We ran DFT (PBEsol) on cubic Ba2ZrPbO6 (space group Fm-3m) and found that its cell parameter a is 8.449 Å.
When D88 Ti5Si3 is calculated with DFT (r2SCAN), the cell parameter a is 7.450 Å and the unit cell dimension c is 5.118 Å. As measured, it has a = 7.465, c = 5.162 Å (Mn5Si3 type (D8_8), exact alloy composition not known).
When tetragonal ordered AlAs0.5Sb0.5 (space group P-4m2) is calculated with DFT (PBEsol), the cell parameter a is 4.188 Å and the unit cell dimension c is 5.931 Å.
We ran DFT (PBEsol) on a (010) film of CoMnP2 (about 10 Å thick (on the ordered crystal's own axes)) (remark: doubtful) and found that its cell parameter a is 3.010 Å, its lattice parameter b is 5.736 Å, its average distance from each atom to its closest neighbor is 2.211 Å and its thickness between the outermost atoms is 9.363 Å.
When Cu substituting for Mg in triclinic MgSiO3 (space group P-1) (substituted fraction x = 1/6) is calculated with DFT (PBE), the cell parameter a is 2.900 Å, the lattice parameter b is 5.587 Å, the unit cell dimension c is 6.768 Å, the average distance from the dopant site to its 6 nearest neighbors is 2.144 Å and the atomic volume change ΔΩ/Ω0 is 2.311 %.
We ran DFT (r2SCAN) on O substituting for C in hexagonal Ti3C2Si (space group P6_3/mmc) (substituted fraction x = 1/16) and found that its cell parameter a is 3.060 Å, its unit cell dimension c is 17.68 Å, its average distance from the dopant site to its 6 nearest neighbors is 2.158 Å and its atomic volume change ΔΩ/Ω0 is -0.475 %.
When orthorhombic Pb2ZrSnO6 (space group Pmm2) is calculated with DFT (PBEsol), the cell parameter a is 4.105 Å, the lattice parameter b is 8.171 Å, the unit cell dimension c is 4.191 Å, the density is 8.508 g/cm^3, the average distance from each atom to its closest neighbor is 2.126 Å and the mean nearest-neighbour (NN) distance of zirconium for a coordination number of 6 is 2.085 Å.
We ran DFT (PBEsol) on P substituting for C (site 1 of 3) in trigonal Ge2Si3C3Sn2 (space group P3m1) (substituted fraction x = 1/9) and found that its cell parameter a is 3.646 Å, its unit cell dimension c is 14.96 Å, its average distance from the dopant atom to the nearest neighboring atom is 2.228 Å and its atomic volume change ΔΩ/Ω0 is 3.762 %.